Computed values

Task: estimate the r2SCAN result for CaB₂C₄ [Amm2].
Answer: energy of formation -0.32 eV/atom

Q: What does r2SCAN give for SnVO(PO₄) [P-1]?
A: The density is 4.62 g/cm³, the energy above competing phases is 5 meV/atom and the cohesive energy is 5.46 eV/atom.

Task: estimate the HSE06 result for LiYSiO₄ [Cc].
Answer: theoretical band gap 7.02 eV

Task: estimate the r2SCAN+rVV10 result for Tl₂Hf₅Se₈Br₆ [P-3].
Answer: volume 28.3 Å³/atom